Simulation summary

[r2SCAN+rVV10] Cl substituting for Si at the coincidence interface of Pnma NiSi(010) with two sheets of graphene, one solute atom per 1.13 nm², matched at 4:21 surface cells, rotated by 12.6°, graphene strained by 2.4% and 1% (remark: not checked against measurements; an idealized interface, with no sites tried inside the graphene): free-surface segregation energy from a substitutional site in bulk NiSi (negative if bound) (solute on the NiSi fracture surface) = -4.21 eV